Simulation summary

According to HSE06, Mg₃Nb₆O₁₁ in P3̄m1 has a computed energy band gap of 1.23 eV. At the r2SCAN level, V5GaC2 in Amm2 shows a net magnetic moment μ of 0.00 μB per atom. At the r2SCAN+U level, Fe2Ti2O7 in C2/m shows a largest local moment of 3.94 μB, a Js of 0.00 T and an energy by which FM order is favored over the best competing order of -49 meV per magnetic atom. According to r2SCAN, Ti₄Ta₂C₅ in C2/m has a volumetric mass density of 8.09 g/cm3, a formation energy with respect to competing phases of -24 meV per atom, a cohesive energy (E_coh) of 7.55 eV per atom and a density of states at the Fermi energy of 0.32 per eV per atom.